DFT results

| Formula | Symmetry | Theory | Remark | Alloy formation energy referenced to the Fd3̄m phases of silicon and carbon [meV/atom] |
|---|---|---|---|---|
| tetragonal Si₃C | No. 115 | revTPSS | doubtful: it includes the strain energy of another functional's geometry | 195.3 |